Simulation summary

Calculations on an O-for-N substitution (site 2 of 4) in In2NP in P3m1 (substituted fraction x = 1/12) with r2SCAN yield a theoretical energy of the lowest unoccupied state relative to the highest occupied state of 0.000 eV. With r2SCAN, we obtain for a neutral In antisite on the Al site in V4InAlC2 (vanadium indium aluminum carbide) in P-6m2 (32-atom host supercell) an average outward breathing displacement of the defect's nearest neighbours of 0.022 Å and a max. displacement of host atoms of 0.046 Å.